Sc3Sb2Te (Immm) | r²SCAN+rVV10 | Drude plasma frequency 3.64 eV | Fermi velocity vF (rms) 5.97 ×10⁵ m/s | resistivity–mean free path product (ρλ) 22.6 ×10⁻¹⁶ Ω m² | ħω_p,min 3.46 eV | largest principal plasma frequency 3.84 eV | ρλ along the most favorable axis 20.9 ×10⁻¹⁶ Ω m²
MgNbRhIr (F-43m) | r²SCAN | Drude plasma frequency 3.98 eV | Fermi velocity vF (rms) 3.39 ×10⁵ m/s | resistivity–mean free path product (ρλ) 11.1 ×10⁻¹⁶ Ω m²
SrTiPt2Al (I-4m2) | r²SCAN | Drude plasma frequency 2.99 eV | Fermi velocity vF (rms) 2.62 ×10⁵ m/s | resistivity–mean free path product (ρλ) 15.8 ×10⁻¹⁶ Ω m² | ħω_p,min 2.08 eV | largest principal plasma frequency 3.36 eV | ρλ along the most favorable axis 12.6 ×10⁻¹⁶ Ω m²
YSnGe2 (P4/mmm) | r²SCAN | Drude plasma frequency 7.51 eV | Fermi velocity vF (rms) 10.1 ×10⁵ m/s | resistivity–mean free path product (ρλ) 9.34 ×10⁻¹⁶ Ω m² | ħω_p,min 7.15 eV | largest principal plasma frequency 7.68 eV | ρλ along the most favorable axis 8.85 ×10⁻¹⁶ Ω m²
La6Sn2TeSe3 (C2/m) | r²SCAN+rVV10 | Drude plasma frequency 2.86 eV | Fermi velocity vF (rms) 5.13 ×10⁵ m/s | resistivity–mean free path product (ρλ) 31.9 ×10⁻¹⁶ Ω m² | ħω_p,min 2.79 eV | largest principal plasma frequency 2.98 eV | ρλ along the most favorable axis 30.7 ×10⁻¹⁶ Ω m²
Ag3PuF8 (C2/m, #12) | r²SCAN+U | Drude plasma frequency 0.42 eV | Fermi velocity vF (rms) 0.51 ×10⁵ m/s | resistivity–mean free path product (ρλ) 153 ×10⁻¹⁶ Ω m² | ħω_p,min 0.24 eV | largest principal plasma frequency 0.59 eV | ρλ along the most favorable axis 79.5 ×10⁻¹⁶ Ω m²
CaPd8Zn4 (I4/mmm, #139) | r²SCAN | Drude plasma frequency 4.60 eV | Fermi velocity vF (rms) 6.41 ×10⁵ m/s | resistivity–mean free path product (ρλ) 15.6 ×10⁻¹⁶ Ω m² | ħω_p,min 4.57 eV | largest principal plasma frequency 4.65 eV | ρλ along the most favorable axis 14.2 ×10⁻¹⁶ Ω m²
Ti3Rh2Zn (P-3m1) | r²SCAN | Drude plasma frequency 4.19 eV | Fermi velocity vF (rms) 3.66 ×10⁵ m/s | resistivity–mean free path product (ρλ) 10.7 ×10⁻¹⁶ Ω m² | ħω_p,min 3.77 eV | largest principal plasma frequency 4.38 eV | ρλ along the most favorable axis 10.1 ×10⁻¹⁶ Ω m²
La5InAl2 (I4/mcm, #140) | r²SCAN | Drude plasma frequency 1.84 eV | Fermi velocity vF (rms) 2.33 ×10⁵ m/s | resistivity–mean free path product (ρλ) 37.0 ×10⁻¹⁶ Ω m² | ħω_p,min 1.68 eV | largest principal plasma frequency 1.92 eV | ρλ along the most favorable axis 33.4 ×10⁻¹⁶ Ω m²
Ag5Ga2 (C2/c, #15) | r²SCAN | Drude plasma frequency 6.32 eV | Fermi velocity vF (rms) 9.94 ×10⁵ m/s | resistivity–mean free path product (ρλ) 12.8 ×10⁻¹⁶ Ω m² | ħω_p,min 6.02 eV | largest principal plasma frequency 6.67 eV | ρλ along the most favorable axis 11.6 ×10⁻¹⁶ Ω m²
Y2Co2In2C (C2/m, #12) | r²SCAN | Drude plasma frequency 2.20 eV | Fermi velocity vF (rms) 2.80 ×10⁵ m/s | resistivity–mean free path product (ρλ) 30.9 ×10⁻¹⁶ Ω m² | ħω_p,min 1.38 eV | largest principal plasma frequency 2.55 eV | ρλ along the most favorable axis 23.6 ×10⁻¹⁶ Ω m²
Au4GaSn (C2/m, #12) | r²SCAN | Drude plasma frequency 7.12 eV | Fermi velocity vF (rms) 11.2 ×10⁵ m/s | resistivity–mean free path product (ρλ) 11.4 ×10⁻¹⁶ Ω m² | ħω_p,min 6.49 eV | largest principal plasma frequency 7.47 eV | ρλ along the most favorable axis 10.5 ×10⁻¹⁶ Ω m²
Y6CoPd2 (P21/c, #14) | r²SCAN | Drude plasma frequency 1.82 eV | Fermi velocity vF (rms) 1.96 ×10⁵ m/s | resistivity–mean free path product (ρλ) 31.1 ×10⁻¹⁶ Ω m² | ħω_p,min 1.76 eV | largest principal plasma frequency 1.88 eV | ρλ along the most favorable axis 28.2 ×10⁻¹⁶ Ω m²
La2TiAu3Al4 (P-4m2, #115) | r²SCAN | Drude plasma frequency 2.12 eV | Fermi velocity vF (rms) 2.20 ×10⁵ m/s | resistivity–mean free path product (ρλ) 28.3 ×10⁻¹⁶ Ω m² | ħω_p,min 1.29 eV | largest principal plasma frequency 2.43 eV | ρλ along the most favorable axis 22.8 ×10⁻¹⁶ Ω m²
Sr3In2Ge4 (C2/m, #12) | r²SCAN | Drude plasma frequency 1.11 eV | Fermi velocity vF (rms) 4.09 ×10⁵ m/s | resistivity–mean free path product (ρλ) 181 ×10⁻¹⁶ Ω m² | ħω_p,min 0.67 eV | largest principal plasma frequency 1.49 eV | ρλ along the most favorable axis 117 ×10⁻¹⁶ Ω m²
Cr2RuPt9 (P4/mmm) | r²SCAN | Drude plasma frequency 4.34 eV | Fermi velocity vF (rms) 2.95 ×10⁵ m/s | resistivity–mean free path product (ρλ) 9.00 ×10⁻¹⁶ Ω m² | ħω_p,min 3.49 eV | largest principal plasma frequency 4.70 eV | ρλ along the most favorable axis 7.90 ×10⁻¹⁶ Ω m²
Sc8RhCu2 (C2/m, #12) | r²SCAN | Drude plasma frequency 1.32 eV | Fermi velocity vF (rms) 1.76 ×10⁵ m/s | resistivity–mean free path product (ρλ) 53.7 ×10⁻¹⁶ Ω m² | ħω_p,min 1.15 eV | largest principal plasma frequency 1.40 eV | ρλ along the most favorable axis 44.1 ×10⁻¹⁶ Ω m²
SrMg9Al3 (C2/m, #12) | r²SCAN | Drude plasma frequency 4.63 eV | Fermi velocity vF (rms) 7.21 ×10⁵ m/s | resistivity–mean free path product (ρλ) 17.9 ×10⁻¹⁶ Ω m² | ħω_p,min 4.00 eV | largest principal plasma frequency 5.51 eV | ρλ along the most favorable axis 13.8 ×10⁻¹⁶ Ω m²
HfTi3Sb2As2 (P3m1, #156) | r²SCAN | Drude plasma frequency 2.16 eV | Fermi velocity vF (rms) 3.01 ×10⁵ m/s | resistivity–mean free path product (ρλ) 34.5 ×10⁻¹⁶ Ω m² | ħω_p,min 1.81 eV | largest principal plasma frequency 2.32 eV | ρλ along the most favorable axis 30.0 ×10⁻¹⁶ Ω m²
ScV2O4 (I41/amd, #141) | r²SCAN+U | Drude plasma frequency 1.42 eV | Fermi velocity vF (rms) 2.47 ×10⁵ m/s | resistivity–mean free path product (ρλ) 64.2 ×10⁻¹⁶ Ω m² | ħω_p,min 0.09 eV | largest principal plasma frequency 1.74 eV | ρλ along the most favorable axis 42.9 ×10⁻¹⁶ Ω m²
YBi2 (Pnma, #62) | r²SCAN+rVV10 | Drude plasma frequency 3.08 eV | Fermi velocity vF (rms) 4.47 ×10⁵ m/s | resistivity–mean free path product (ρλ) 24.5 ×10⁻¹⁶ Ω m² | ħω_p,min 2.31 eV | largest principal plasma frequency 3.60 eV | ρλ along the most favorable axis 19.9 ×10⁻¹⁶ Ω m²
ZrNiAs (Pnma) | r²SCAN | Drude plasma frequency 2.70 eV | Fermi velocity vF (rms) 3.11 ×10⁵ m/s | resistivity–mean free path product (ρλ) 21.8 ×10⁻¹⁶ Ω m² | ħω_p,min 2.33 eV | largest principal plasma frequency 3.22 eV | ρλ along the most favorable axis 15.8 ×10⁻¹⁶ Ω m²
Y3Sc5 (Pmm2, #25) | r²SCAN | Drude plasma frequency 2.63 eV | Fermi velocity vF (rms) 2.80 ×10⁵ m/s | resistivity–mean free path product (ρλ) 20.9 ×10⁻¹⁶ Ω m² | ħω_p,min 1.85 eV | largest principal plasma frequency 3.27 eV | ρλ along the most favorable axis 14.1 ×10⁻¹⁶ Ω m²
ScZr3Ru4 (Pmmm, #47) | r²SCAN | Drude plasma frequency 5.02 eV | Fermi velocity vF (rms) 8.05 ×10⁵ m/s | resistivity–mean free path product (ρλ) 16.2 ×10⁻¹⁶ Ω m² | ħω_p,min 4.57 eV | largest principal plasma frequency 5.30 eV | ρλ along the most favorable axis 14.3 ×10⁻¹⁶ Ω m²